Calculated properties

RbLiZnSe2 [I-4m2] was studied in PET-OMAD-S (machine-learned potential), where its volume equals 23.6 Å³ per atom. Cs2 Se3 Sn1 Te1 Zn1 [Cm, no. 8] was studied in r2SCAN, where its formation energy equals -0.94 eV per atom. Within HSE06, the neutral V_Ti defect in Co1 Pt1 Ti1 W1 [Pmmm, no. 47] (calculated in a cell of 32 atoms) is found to have a density of states within about 0.4 eV of the Fermi level of 0.656 states/eV per atom. ordered MgSe0.2S0.6Te0.2 [Cm, no. 8] was studied in PBEsol, where its hole mass (harmonic mean over directions) equals 0.817 m_e and its energy of mixing from Mg5Se4Te and Mg5S4Te in the I4/m structure equals 3.995 meV/atom. Within MACE-MPA-0 (machine-learned potential), the Al7 Ti3(110) surface [C2/m, no. 12] (d_slab = 11.2 Å) is found to have a surface energy of 1.69 J/m². Within revTPSS, KRhSe2 [R-3m] (remark: doubtful: it includes the strain energy of another functional's geometry) is found to have a formation energy of -0.71 eV per atom. The (001) surface of IrPTe [Pbca] (18.3 Å film) was studied in rev-vdW-DF2, where its ionization potential equals 5.10 eV. The Se_Br defect in a sheet of Br6 Cd1 Mn2 (1 of 24 replaced) was studied in HSE06 (remark: doubtful: it includes the strain energy of another functional's geometry), where its substitution energy equals 2.15 eV. Within HSE06, the neutral Al_Mo defect (8-fold site) in Al2 Mo4 Ta1 W1 [R-3m, no. 166] (calculated in a cell of 32 atoms) is found to have a density of states within about 0.4 eV of the Fermi level of 0.678 states/eV per atom. The neutral V_Y defect in N2 Y1 Zr1 [P4/mmm, no. 123] (calculated in a cell of 32 atoms) was studied in PBEsol, where its density of states within about 0.4 eV of the Fermi level equals 0.173 states/eV per atom. Sb2 Se4 V1 [P-1, no. 2] was studied in PBEsol+DMFT, where its largest lasting moment of a d shell in the paramagnet equals 3.007 μB and its largest instantaneous moment of a d shell equals 3.137 μB. Po1 Ti1 [P63/mmc, no. 194] was studied in LDA, where its density of states within about 0.4 eV of the Fermi level equals 0.880 states/eV per atom. The (001) surface of Ni2GeSi [P21/m] (11.3 Å film) was studied in r2SCAN, where its density of states within about 0.2 eV of the Fermi level equals 0.393 states/eV per atom. Within evGW0@r2SCAN, ordered MgS0.2Se0.8 [Imm2, no. 44] is found to have a computed band gap of 4.45 eV. Within LDA, Al2 Co3 Ta1 [P4/mmm, no. 123] is found to have a density of states within about 0.4 eV of the Fermi level of 0.590 states/eV per atom. A free-standing 2D crystal of SnS2 (tin disulfide) [R-3m, no. 166] (2 monolayers) was studied in PBEsol+D3(BJ), where its hole mass (harmonic mean over directions) equals 0.495 m_e.